r2SCAN with HSE06 band edges predicts that the point defect Cl_{i} in ceria (cerium dioxide) (at the chemical-potential limit giving the lowest formation energy, Δμ(Cl) = -1.2 eV (elemental reference)) (remark: a lower state may be missing; not checked against measurements) has a charge-state +3 formation energy (EF at the VB maximum) of 2.02 eV, a charge-state +2 formation energy (EF at the VB maximum) of 3.17 eV, a charge-state +1 formation energy (EF at the VB maximum) of 3.85 eV, a charge-state 0 formation energy (EF at the VB maximum) of 5.49 eV, a charge-state -1 formation energy (EF at the VB maximum) of 6.69 eV and a defect formation energy with EF halfway between the VBM and CBM of 4.87 eV.
r2SCAN with HSE06 band edges predicts that the point defect Sn_{Nb} in zeta-niobium(V) oxide (optimal growth conditions for doping, Sn at -3.41 eV and Nb at -7.36 eV on a chemical-potential scale where the pure elements are 0) (remark: not checked against measurements) has a charge-state +1 formation energy (EF at the VB maximum) of 1.71 eV, a charge-state -1 formation energy (EF at the VB maximum) of 3.15 eV and a defect formation energy with EF halfway between the VBM and CBM of 1.12 eV.
r2SCAN+rVV10 with HSE06 band edges predicts that the point defect Mn_{i} in molybdenite (molybdenum disulphide) (P6_3/mmc) (at the chemical-potential limit giving the lowest formation energy, Δμ(Mn) = -0.84 eV (elemental reference)) (remark: a lower state may be missing; the defect may not keep this charge in a larger cell; not checked against measurements) has a charge-state -3 formation energy (EF at the VB maximum) of 7.08 eV.
r2SCAN with HSE06 band edges predicts that the point defect Ir_{Sn} in rutile tin dioxide (optimal growth conditions for doping, Ir at -0.66 eV and Sn at -3.41 eV on a chemical-potential scale where the pure elements are 0) (remark: not checked against measurements) has a charge-state +3 formation energy (EF at the VB maximum) of -2.18 eV, a charge-state +2 formation energy (EF at the VB maximum) of -2.10 eV, a charge-state +1 formation energy (EF at the VB maximum) of -1.43 eV, a charge-state 0 formation energy (EF at the VB maximum) of 0.56 eV, a charge-state -1 formation energy (EF at the VB maximum) of 3.80 eV and a defect formation energy with EF halfway between the VBM and CBM of 0.00 eV.
r2SCAN+rVV10 with HSE06 band edges predicts that the point defect Ge_{P} in indium phosphide (InP) (optimal growth conditions for doping, Ge at 0 eV and P at -0.71 eV on a chemical-potential scale where the pure elements are 0) (remark: not checked against measurements) has a charge-state 0 formation energy (EF at the VB maximum) of 1.29 eV, a charge-state -1 formation energy (EF at the VB maximum) of 1.53 eV and a defect formation energy with EF halfway between the VBM and CBM of 0.82 eV.
r2SCAN with HSE06 band edges + a hydrogenic model with r2SCAN's band mass predicts that the point defect Ta_{In} in indium gallium zinc oxide (ZnInGaO4) (R3m) (optimal growth conditions for doping, Ta at -3.48 eV and In at -0.02 eV on a chemical-potential scale where the pure elements are 0) (remark: not checked against measurements) has a charge-state +1 formation energy (EF at the VB maximum) of -1.60 eV and a charge-state 0 formation energy (EF at the VB maximum) of 1.39 eV.
r2SCAN with HSE06 band edges gives the point defect Cu_{i} in tetragonal BTO (at the chemical-potential limit giving the lowest formation energy, Δμ(Cu) = 0 eV (elemental reference)) (remark: the perfect host is probably unstable at 0 K; a lower state may be missing; not checked against measurements) a charge-state +3 formation energy (EF at the VB maximum) of -2.62 eV, a charge-state +2 formation energy (EF at the VB maximum) of -1.36 eV, a charge-state +1 formation energy (EF at the VB maximum) of 1.26 eV and a defect formation energy with EF halfway between the VBM and CBM of 1.95 eV.
r2SCAN+rVV10 with HSE06 band edges gives the point defect C_{Se} in wurtzite cadmium selenide (P6_3mc) (optimal growth conditions for doping, C at 0 eV and Se at -1.45 eV on a chemical-potential scale where the pure elements are 0) (remark: not checked against measurements) a charge-state +3 formation energy (EF at the VB maximum) of 4.49 eV, a charge-state +2 formation energy (EF at the VB maximum) of 4.50 eV, a charge-state +1 formation energy (EF at the VB maximum) of 4.88 eV, a charge-state 0 formation energy (EF at the VB maximum) of 5.01 eV, a charge-state -1 formation energy (EF at the VB maximum) of 5.71 eV and a charge-state -2 formation energy (EF at the VB maximum) of 7.22 eV.